Within r2SCAN+rVV10, the (10-11) face of rubidium magnesium trichloride (RbMgCl3) [P6_3/mmc] is found to have a γ_surf of 0.34 J m-2.
The (101) face of SnCu2K2Te4 [Ibam] was studied in r2SCAN+rVV10, where its γ_surf equals 0.29 J m-2.
The (0001) surface of Y2C electride [R-3m] was studied in r2SCAN+D4, where its γ_surf equals 0.93 J m-2.
Within DFT (r2SCAN), the (321) face of Al4Ta2Zr [I4/mmm] is found to have a γ_surf of 2.28 J m-2.
Within DFT (r2SCAN), the (152) face of Zn4CdSe4S [Imm2] is found to have a γ_surf of 0.43 J m-2.
Within r2SCAN+rVV10, the (301) face of Bi12Ir4Sr [Im-3] is found to have a γ_surf of 0.93 J m-2.
The (102) face of diyttrium tritelluride (Y2Te3) [Fddd] was studied in DFT (r2SCAN), where its γ_surf equals 0.48 J m-2.
Within DFT (r2SCAN), the (10-1) face of Nb2TiC2 [C2/c] is found to have a γ_surf of 2.01 J m-2.
The (100) face of Co9YSi4 [I4/mcm] was studied in DFT (r2SCAN), where its γ_surf equals 2.35 J m-2.
The (221) face of Al2InNi5 [Cmmm] (non-spin-polarized) was studied in DFT (r2SCAN), where its γ_surf equals 1.59 J m-2.
Within DFT (r2SCAN), the (100) face of Al4InLiS8 [F-43m] (remark: may be polar) is found to have a γ_surf of 0.46 J m-2.
The (310) face of AlTi2 [I4/mcm] was studied in DFT (r2SCAN), where its γ_surf equals 1.61 J m-2.
The (110) face of SnHgK2Se4 [I-42m] was studied in r2SCAN+rVV10, where its γ_surf equals 0.35 J m-2.
Within r2SCAN+rVV10, the (001) face of zirconium trisulphide (ZrS3) [P2_1/m] is found to have a γ_surf of 0.17 J m-2.
Within r2SCAN+rVV10, the (102) face of InSbSe [Pm] (remark: may be polar) is found to have a γ_surf of 0.33 J m-2.
The (105) surface of BaNi2P2 [I4/mmm] (no spin) was studied in DFT (r2SCAN), where its γ_surf equals 0.78 J m-2.
Within DFT (r2SCAN), the (110) face of double perovskite barium zinc tungstate is found to have a γ_surf of 0.96 J m-2.
The (11-22) surface of HoOs2 [P63/mmc] was studied in DFT (r2SCAN), where its γ_surf equals 2.42 J m-2.
The (11-29) face of Ga3Ni4Y2 [R-3m] (non-spin-polarized) was studied in DFT (r2SCAN), where its γ_surf equals 1.34 J m-2.
The (001) face of TiHfAs [Pnma] was studied in DFT (r2SCAN), where its γ_surf equals 1.91 J m-2.
The (30-34) surface of CaNd5Mg3 [P63/mcm] was studied in DFT (r2SCAN), where its γ_surf equals 0.88 J m-2.
The (01-1) face of Ni7CoSi8 [P-1] (non-spin-polarized) was studied in DFT (PBEsol), where its γ_surf equals 2.18 J m-2.
Within DFT (r2SCAN), the (100) face of indium(II) oxide (InO) [I4/mmm] is found to have a γ_surf of 0.77 J m-2.
Within DFT (r2SCAN), the (331) face of Zn3CdS4 [P-43m] (remark: may be polar) is found to have a γ_surf of 0.68 J m-2.
As measured, the (100) surface of Cu (Fm-3m) has a surface energy of 1.7 J/m² (single crystal, (100) face, 300 K). Within r2SCAN+rVV10, the (100) face of fcc copper is found to have a γ_surf of 2.06 J m-2.
Within DFT (r2SCAN), the (311) face of SnGe7Si16S48 [C2] is found to have a γ_surf of 0.18 J m-2.
Within r2SCAN+rVV10, the (103) surface of CaPbTe2 [I41/amd] is found to have a γ_surf of 0.52 J m-2.
The (001) face of Ga9Pd2Mg3 [Immm] was studied in r2SCAN+rVV10, where its γ_surf equals 0.98 J m-2.
The (11-20) surface of V6MnGa [R-3m] was studied in DFT (r2SCAN), where its γ_surf equals 2.41 J m-2.
The (20-1) face of V8TiHf3 [Cm] was studied in DFT (r2SCAN), where its γ_surf equals 1.99 J m-2.
The (31-1) face of Zr15AgO32 [P1] was studied in DFT (r2SCAN), where its γ_surf equals 1.22 J m-2.
The (10-12) face of AgErTe2 [P3m1] was studied in DFT (r2SCAN), where its γ_surf equals 0.31 J m-2.